Compound; Space group; Case; experimental value; Method; Remark; Result
PbZrBr6 (lead zirconium bromide); -; atomically thin sheet; -; r2SCAN; -; ionisation energy 7.3 eV
SnMgO2 (tin magnesium oxide); P4mm; -; -; LDA; doubtful: it includes the strain energy of another functional's geometry; formation enthalpy -2.0 eV atom⁻¹
MgZn2O3 (magnesium zinc oxide); P3m1; ε_biax = -3% in the (0001) plane; -; rigid-ion Morse (force field); without LO-TO splitting; highest Γ-point phonon frequency 732 1/cm
Zn3TeO6 (zinc orthotellurate); R3; -; -; LDA; -; calculated VBM–CBM gap 1.2 eV
InAlN2 (indium aluminum nitride); P3m1; under 4.5 GPa pressure; Al0.5In0.5N (alloy, wurtzite, P63mc): optical gap 2.56 eV (film, sputtered on sapphire, degenerate n-type 10^20-10^21 cm-3, Burstein-Moss shifted); B3LYP; -; calculated VBM–CBM gap 2.5 eV
AlGaN2 (aluminum gallium nitride); P3m1; -; -; LDA; -; "VRH shear modulus G 117.1 GPa; polycrystalline Young's modulus (Hill) 295.7 GPa; C11 380.8 GPa; C12 141.7 GPa; C13 104.7 GPa"
WSSe; P-3m1; -; -; LDA; -; V/N 18 Å³/atom
HfNiGe2Si2; F222; -; -; PW91; -; density of states within about 0.2 eV of the Fermi energy 0.570 states/eV per atom
Fe (iron); Im-3m; relaxed from bcc; shear modulus 82 GPa (α bcc), Young's modulus 211.4 GPa (293 K, soft iron), C11 226 GPa (α, 298 K), C12 141 GPa (α, bcc, single crystal, 298 K), C44 112 GPa (bcc, extrapolated to 0 K); SevenNet-l3i5 (machine-learned potential); -; "VRH shear modulus G 56.67 GPa; polycrystalline Young's modulus (Hill) 143.7 GPa; C11 134.7 GPa; C12 87.25 GPa; C44 100.2 GPa"
InLiS (indium lithium sulfide); Pma2; -; -; PBEsol; -; calculated VBM–CBM gap 0.0 eV
Ta3SbO10; Pm; -; -; PBE; -; m_e* 0.62 mₑ
W3MoO12 (tungsten molybdenum oxide); P4; ε_biax = -0.5% in the (001) plane; -; PBEsol; -; perpendicular strain ε_⊥ along the (001) normal 0.142 %